Calculated properties

Task: estimate the DFT (PBEsol) result for a (101) film of LaSc5Zn4 (about 10 Å thick (on the ordered crystal's own axes)).
Answer: work function 3.58 eV